Simulation summary

Experiment gives LaFeO3 (Pnma) at ambient pressure an ordered moment of 4.6 μB (for Fe). DFT (LDA) gives LaFeO₃ (lanthanum orthoferrite) (Pm-3m, no. 221) (3 GPa) a density of states N(E) averaged over approximately E_F ± 0.2 eV of 0.500 states/eV per atom, a spin polarization around the Fermi energy of -66.34 % and a maximum spin magnetic moment on a single atom of 2.253 μB.
DFT-PBE gives Fe₃SSe₂ (P-6m2, no. 187) ([1-100] axis strained uniaxially by -2.4%) a cell length a of 3.639 angstrom, a c-axis lattice parameter of 15.48 angstrom, a crystallographic density D_x of 6.639 g/cm³, an average nearest-neighbor distance of 2.383 angstrom, a shortest S nearest-neighbour distance of 2.338 angstrom and a first-shell S bond distance (max.) of 2.482 angstrom.